Task: estimate the r2SCAN+rVV10 result for Pd_6/Si(100)-p(2×2), clean, asymmetric dimers (lowest-energy isomer identified, without surface reaction) (remark: this method missed its lab check; an atom lies within the surface; includes the cost of raising sunken adatoms to the surface; the intact adatom is only metastable; a larger cell may hold a lower, longer shape; rests on an intact structure that is metastable against reacting with the surface; the flat form isn't level).
Answer: binding energy per atom against isolated adatoms (positive if bound) 0.20 eV and energy to detach one atom as an isolated adatom 0.21 eV